DFT results

The Si-vacancy pair (SiAl–VAl) in α-aluminium oxide (charge +1, spin 3/2, about C3 symmetry, nucleus: Al with 6 O at 1.82 to 2.00 Å, 1.93 Å from the atom with the most spin, mean of 3 alike) was studied in r²SCAN on HSE06 geometries (remark: the ground state is unsure), where its ²⁷Al nuclear quadrupole coupling constant (NQCC) equals 3.43 MHz and its local spin population from Voronoi analysis equals -0.006 electrons.
Within PBEsol on HSE06 geometries, the H-N pair (H_i–N_i) in AlN (aluminium nitride) (charge -1, spin 1/2, about Cs symmetry, nucleus: Al with 4 N at 1.76 to 1.92 Å, 1.76 Å from the atom with the most spin) (remark: this charge is never the stable one; the sign means little, as η is near 1) is found to have a ²⁷Al nuclear quadrupole coupling constant (NQCC) of 9.50 MHz.